With HSE06 on r²SCAN+rVV10 geometries, we obtain for layered hexagonal phase of AlN containing zinc at 16.7% and titanium at 16.7% of the cation sites, constrained to stay flat (+2% biaxial strain relative to the wurtzite phase's (0001) plane, one Al$_{32}$Zn$_{8}$Ti$_{8}$N$_{48}$ SQS cell) (remark: not checked against measurements) an energy difference from the wurtzite film, E − E$_{film}$(wurtzite) of 204.6 meV per formula unit.
With DFT-LDA, we obtain for layered hexagonal AlN (held flat) where O fills 6.25% of the anion sites and compensating vacancies fill 2.08% of the cation sites (clamped to the wurtzite phase's (0001) plane at +1% biaxial strain, Al47N45O3 cell) (remark: not checked against measurements) an energy difference from the wurtzite film, E − E$_{film}$(wurtzite) of 298.0 meV per formula unit.